Computed values

gaseous FeI(CO) (name: carbonyliodoiron) was studied in B2GP-PLYP-D3(BJ)//ωB97X-D3(BJ) (remark: not checked against measurements), where its first vertical ionization energy equals 8.79 eV, its adiabatic ionisation energy equals 8.35 eV and its adiabatic electron affinity (AEA) equals 1.06 eV. an O vacancy near the interface of amorphous HfO2 on amorphous In2O3 (1.3 Å into the amorphous In2O3 from interface 1, total charge +2, reaction: H in the O vacancy + H on a nearby anion → the vacancy + H2) was studied in r2SCAN (remark: one path at one site in one model; not checked against measurements), where its E$_a$,rev equals 0.23 eV. the reaction CCCC(CF2)O* → CCCC(CF)O* + F* on Al-terminated θ-CuAl2(001) was studied in RPBE//rev-vdW-DF2, where its forward activation barrier from the adsorbed reactant equals 0.55 eV. Within PBEsol ΔSCF on r²SCAN+rVV10 geometries, a Hf atom (in C9H24HfN3; bonded to 3 N, and to 2 O of the surface) of the adsorbed product of the step O-H* + Hf(NEtMe)4 → O-Hf(NEtMe)3* + HNEtMe on hydroxyl-covered monoclinic ZrO$_2$(-111) with a bridging OH density of 4.5 × 10¹⁴ cm⁻² (coverage 0.75 per nm²) (remark: its lab check passed, but had no case like this; its calibration, in a metal, may not carry over; the product may have lower forms; less sure for a transition metal in a compound) is found to have a binding energy E$_b$ of the hafnium 4f7/2 level with respect to the vacuum level of the surface without adsorbates (calibrated to one measured line) of 19.82 eV. the aqueous conversion of [Si(C4H4O6)(OH)3]⁻ (trigonal bipyramidal, singlet, ligand bound by 1 alcohol O and 1 carboxyl O, protonated at alcohol O and carboxyl O) to [Si(C4H3O6)(OH)2]⁻ (tetrahedral, singlet, ligand bound by 1 alcohol O and 1 carboxyl O, protonated at alcohol O) (balanced by liquid water; ligand, in any protonation state: L-tartrate) was studied in ωB97M-V/SMD//B3LYP-D4 with no outer waters (remark: not checked against measurements), where its standard Gibbs free energy change at 25 °C equals 17.9 kJ/mol. the gas-phase dissociation AlMeF2 → AlMeF + F was studied in PBE0-D3(BJ)//ωB97X-D3(BJ) (remark: not checked against measurements), where its BDE(0 K) equals 6.54 eV. Within r²SCAN+rVV10, a freestanding Hf$_{0.5}$Zr$_{0.5}$O$_2$ membrane with (111) faces and 5 cation layers, derived from the monoclinic P21/c polymorph (Hf and Zr in alternate planes, with 1 × (O replaced by 2 F) on each face per 49 Å² cell) (remark: not checked against measurements) is found to have a mean bond length of F bound to 1 cation (at the face with the higher vacuum level) of 1.92 Å, a mean Bader charge of F bound to 1 cation (at the face with the higher vacuum level) of -0.71 e, a mean M–(μ_2-F) bond distance on the face with the higher vacuum energy level of 2.14 Å, a Bader charge averaged over F atoms bound to 2 cations on the face of higher vacuum level of -0.76 e, a mean M–(μ_2-O) bond distance on the face with the higher vacuum energy level of 1.99 Å and a Bader charge averaged over O atoms bound to 2 cations on the face of higher vacuum level of -1.24 e. the fcc Rh(111)/S/fcc Rh(111) junction with 3.6 S atoms per nm² (listed from the bottom up, close-packed rows parallel, the two leads aligned) was studied in r²SCAN + Landauer transport (remark: this method missed its lab check on sharp joins of pure metals; an idealized interface; it has moments that may be an artifact), where its resistance–area product (RA) equals 0.294 fΩ m², its 1 − T̄ (T̄ = mean electron transmission probability) equals 39.0 % and its Landauer conductance per unit area equals 1.325 ×10¹⁵ S/m².